Within rigid-ion Morse (force field), rhombohedral CoNiO2 (R-3m, no. 166) ((0001) in-plane biaxial strain of +2.25%) is found to have an E(ε) − E(0) of 5.900 meV/atom and a mean biaxial stress (tension positive) of 3.017 GPa.

Within DFT-PBE, tetragonal Fe5B2Si (I4/mcm, no. 140) ((001) in-plane biaxial strain of -1.6%) (remark: doubtful) is found to have an E(ε) − E(0) of 5.268 meV/atom.

half-Heusler BiFeNb was studied in DFT-r2SCAN, where its hole effective mass (harmonic mean over directions) equals 0.958 m₀, its shear modulus (VRH average) equals 62.59 GPa, its Young's modulus (Voigt–Reuss–Hill average) equals 166.0 GPa, its c11 equals 298.9 GPa and its c12 equals 88.67 GPa.

Within LAK, Si3Sb4 (P63) (remark: doubtful: it includes the strain energy of another functional's geometry) is found to have a ΔE (vs. P63/m phase) of -42.50 meV/atom.

Within GLLB-SC, trigonal ordered Sc0.5Ga0.5N (P3m1, no. 156) ((11-20) in-plane biaxial strain of +3%) is found to have an electron effective mass m* of 0.22 m₀.

cubic TiBaO3 (under uniaxial strain of -0.5% in the [110] direction) was studied in PET-MAD-S 1.6 (machine-learned potential), where its lowest zone-center optical phonon frequency (negative if imaginary) equals -214.6 1/cm.

Within DFT-PBE, rhombohedral ZrSi3O8 (R3m, no. 160) (at 1 gigapascals) is found to have a computed band gap of 4.51 eV.

trigonal AlSc2N3 (P-3m1, no. 164) (under uniaxial strain of +2% in the [1-100] direction) was studied in MACE-MPA-0 (machine-learned potential), where its E(ε) − E(0) equals 4.357 meV/atom and its uniaxial tensile stress (negative in compression) equals 6.542 GPa.